| Compound | Case | Method | Number of tail bonds in the gauche conformation [per cell] | ⟨N_bonds⟩ (molecule–surface) [per molecule] | d(S_mol–Al_surf) [angstrom] |
|---|---|---|---|---|---|
| pristine α-Al2O3(0001) | ordered monolayer of the thiol C11H24S (R-SH → RS* + H*, R = undecyl, H* on a surface anion), packing density 2.56 molecules/nm², 1 per supercell | rev-vdW-DF2 | 1 | 1 | 2.22 |